Simulation summary

| compound | space group | system | theory | result |
|---|---|---|---|---|
| NiPSe3 | R3 | -0.75% biaxial strain in the (0001) plane | TASK | total magnetic moment per atom 0.00 μB per atom |
| FeSb | P63/mmc | spins ferromagnetic | WC | calculated energy band gap 0.00 eV |
| ordered Y3In0.5Al0.5N4 | P-42m | - | GGA-PBEsol | density 4.960 g/cm³; avg. NN distance r_NN 2.149 angstrom; cell length a 5.106 angstrom; length of lattice vector c 10.11 angstrom; average of the 4 shortest interatomic distances from the Y site 2.245 angstrom |
| Ti4W3IrSi8 | Pm | +3% uniaxial strain along [010], other dimensions held | r²SCAN | electronic density of states near the Fermi level (within about 0.4 eV) 0.584 states/eV per atom; strain-induced change in total energy 9.323 meV/atom; stress along the uniaxial loading direction (positive for tension) 6.948 GPa |
| ordered Ca0.5Sr0.5RuO3 | Fm-3m | - | LAK | electronic density of states near the Fermi level (within about 0.2 eV) 0.258 states/eV per atom; spin polarization near the Fermi level -69.18 %; max. atomic spin moment m_s 1.431 μB |
| TiSnO4 | C2 | - | GGA-PBEsol | electron effective mass 0.84 m₀ |
| MoGe2 | Pnma | - | MACE-MPA-0 (machine-learned potential) | heat of formation -0.13 eV/atom |
| BiSbN2Cl2 | Cmmm | at 3 GPa | GGA-PBE | V/N 19.4 Å³ per atom |